DFT results

iridium cobalt cadmium silicide (IrCoCdSi) (space group P4mm, No. 99), (110)-oriented surface, t_film = 6.0 Å by r²SCAN (remark: doubtful: it includes the strain energy of another functional's geometry) -> surface energy 1.7 J/m2
InSn2 intermetallic (space group P2_1, No. 4), (100)-oriented surface, t_film = 8.9 Å by GGA-PBEsol (remark: doubtful: it includes the strain energy of another functional's geometry) -> surface energy 0.4 J/m2
AgCuAl (space group R3m), (11-20) surface, 5.7 Å film by GGA-PBE -> surface energy 1.0 J/m2
tetragonal LaC2 (space group I4/mmm), (001) surface, 13.1 Å film by PET-OMat-S (machine-learned potential) -> surface energy 0.9 J/m2